{"formula": "KNbO3", "sg": "Amm2", "case": "Ge substituting for Nb, 1 in 8", "xc": "MS0", "remark": "doubtful", "M_tot per cell [μB]": 1}
{"formula": "Mg2 Mn1 O3", "sg": "Immm", "case": "substitutional Al impurity at the Mn site (Al_Mn), 1 in 6", "xc": "r2SCAN+rVV10", "remark": "doubtful: the moment doesn't fit the electron count, so bands are partly filled on this k-mesh", "M_tot per cell [μB]": 4.17, "maximum atom-resolved spin moment [μB]": 4.283}